{"formula": "cassiterite (tin dioxide)", "case": "In_Sn-In_Sn complex, charge -1, spin 1/2, about Cs symmetry, nucleus: Sn with 6 O at 2.03 to 2.09 Å, 3.71 Å from the atom with the most spin", "xc": "r2SCAN on HSE06 geometries", "remark": "the isotropic part lacks core polarization", "isotropic ¹¹⁹Sn hyperfine coupling constant A_iso [MHz]": 26.3, "A_dip(¹¹⁹Sn) (A∥ = A_iso + 2A_dip) [MHz]": -0.37}